DFT results

With TASK on r2SCAN geometries, we obtain for Al-doped Ge (Fd-3m, 8.1×10²⁰ cm⁻³, 1.85 at.% substitutional Al) (regularly spaced neutral dopants, constrained to the pristine r2SCAN cell, no SO coupling, CBM assigned to the L point) (remark: the same calculation in HSE06 missed its lab check) a shift of the absorption edge to higher energy of 0.709 eV, a hole conductivity effective mass of 0.278 m0 and a bare free-carrier plasmon energy of 2.00 eV. With DFT (r2SCAN), we obtain for In-doped Ge (Fd-3m, 3.4×10²⁰ cm⁻³, 0.781 at.% substitutional In) (regularly spaced neutral dopants, constrained to the pristine r2SCAN cell, no SO coupling, CBM assigned to the L point) (remark: the same calculation in HSE06 missed its lab check) a blue shift of the absorption edge of the undoped host at the same hole concentration in jellium of 0.425 eV, an optical effective mass of the undoped host with the same number of holes in a jellium background of 0.267 m0 and an unscreened free-carrier plasma energy of the dopant-free host under p-type jellium doping to the same carrier concentration of 1.33 eV.